{"formula": "gaseous SeCl(OSiMe3)⁻", "case": "doublet, anion of: chloro(trimethylsiloxo)selenium", "xc": "ωB97X-D3(BJ)", "Se-Cl distance [Å]": 2.555, "Se-O distance [Å]": 1.912, "Cl-Se-O angle [degrees]": 159}